Simulation summary

According to HSE06 on r2SCAN geometries, a Zn atom (with a share of the trapped electrons; neighbours O at 1.91, 2.00 and 2.12 Å; nearest metal In at 2.63 Å; 4.03 Å from the defect) at interstitial H (charge -1; as a hydroxyl; nearest metals Zn at 2.4 Å, In at 2.7 Å, Ga at 3.0 Å, Zn at 3.4 Å and Zn at 4.0 Å) in InGaZnO4 (amorphous, low density, 4.75 g/cm³) (remark: such values missed their lab check; a learned potential made the glass; metals trap two of the electrons, and in HSE06 such forms are almost never as stable as charge +1; includes a lasting rearrangement of the glass) has a quadrupole coupling C_Q of ⁶⁷Zn of -19.7 MHz and a field-gradient asymmetry η of 0.79.